Calculated properties

CuAg2PTeSe3 in #31 was studied in r²SCAN, where its ρ equals 5.80 g/cm³, its E_hull (compound itself excluded from the hull) equals 58 meV per atom and its energy of cohesion equals 2.96 eV/atom.

Within r²SCAN, intrinsic part, bands filled at 300 K, MoW2Ta3N4 in #38 is found to have a r2SCAN SHC of -396 ħ/e S/cm and a σ_SH (r2SCAN, spin ∥ spin current) of 446 ħ/e S/cm.

α-Be17Ti2 (spin-orbit: if heavy) was studied in isotropic Eliashberg theory in r²SCAN, where its T_c (iso. Eliashberg, r2SCAN, incl. any SOC correction) equals 0.0 K.

Cu2InSeS2 in Cc was studied in phonons alone in r²SCAN, at 300 K, where its electron MFP at 300 K from r²SCAN equals 7.9 nm.

Within r²SCAN, Ni4LaSr3H12 in #229 is found to have a difference in %R between polarizations (λ = 555 nm) of 0 points.

Mg3K2Te4 in #21 was studied in DD-r²SCANH with spin-orbit coupling, where its energy by which the lowest direct gap exceeds the band gap with the DD-r2SCANH functional equals 0.19 eV.

Within r²SCAN+rVV10, In4AsP3 in #215 is found to have a bulk modulus B of 68 GPa.

GaGeSe in #166 was studied in r²SCAN+D4 with independent particles and HSE06's gap, at long wavelengths, where its zero-frequency birefringence at the independent-particle level equals 0.039 and its zero-frequency IPA refractive index n(0) equals 3.00.

Within r²SCAN, Mg18O19 in #164 (temperature: 300) is found to have a directionally averaged lattice thermal conductivity κ_l at 300 K for a monoisotopic composition (Peierls–Boltzmann equation, r2SCAN) of 33.63 W/(m·K), a four-phonon scattering rate of heat-carrying phonons normalized to their total rate at 300 K (Boltzmann equation, r2SCAN functional) of 10.7 % and a Λ at κ_cum/κ_L = 0.5 (r2SCAN phonon BTE, 300 K) of 24.6 nm.

GaAg2LaS4 in #121 was studied in HSE06+D3, where its volume equals 20.5 Å³/atom.

a (100)-oriented Bi2Rh2Sr surface in #129 was studied in r²SCAN, where its E_vac − E_F equals 3.73 eV.

a (111)-oriented Ta2Sc5B13 surface in #63 was studied in r²SCAN, where its E_vac − E_F equals 3.82 eV.

ZnBe7O8 in Cmc21 (temperature: 300) was studied in r²SCAN, where its lattice thermal conductivity along the most conductive direction at 300 K (BTE, r2SCAN) equals 59.52 W/(m·K), its directionally averaged lattice thermal conductivity κ_l at 300 K for a monoisotopic composition (Peierls–Boltzmann equation, r2SCAN) equals 41.47 W/(m·K), its four-phonon scattering rate of heat-carrying phonons normalized to their total rate at 300 K (Boltzmann equation, r2SCAN functional) equals 2.8 %, its Λ at κ_cum/κ_L = 0.5 (r2SCAN phonon BTE, 300 K) equals 154.2 nm, its phononic thermal conductivity κ_ph parallel to the crystallographic a axis at 300 K from the BTE at the r2SCAN level equals 29.85 W/(m·K) and its κ_ph(300 K) parallel to b from the Peierls–Boltzmann equation at the r²SCAN level equals 31.82 W/(m·K).

Within r²SCAN, Co3Ge2Sb in P6/mmm is found to have a magnetic moment per atom of 0.00 μB/atom.

Na2Nd2TbTe2Se3 in R3m was studied in r²SCAN (remark: 4f moments left out), where its magnetic moment per atom equals 0.00 μB/atom.

Within r²SCAN+rVV10, a (010)-oriented Li2B surface in #63 (remark: perhaps lowered by a distortion) is found to have a surface energy γ of 0.64 J/m^2.